Computed values

| Formula | System | Functional | Remark | Polymorph energy of the bulk from which the slab was cut, measured from the monoclinic (P21/c) bulk [meV per cation] |
|---|---|---|---|---|
| isolated slab with 6 metal-atom layers built from bulk ferroelectric Pca21 ZrO₂ in the (001) orientation | polar axis c, with 1 HF taken up on each face per 27 Å² cell, faces named by its polarization as cut | HSE06 on r²SCAN+rVV10 geometries | not checked against measurements | 62.7 |
| isolated slab with 12 metal-atom layers built from bulk ferroelectric Pca21 Hf₀.₅Zr₀.₅O₂ in the (101) orientation | polar axis c, Hf and Zr in alternate planes, bare | LDA on r²SCAN+rVV10 geometries | not checked against measurements | 43.3 |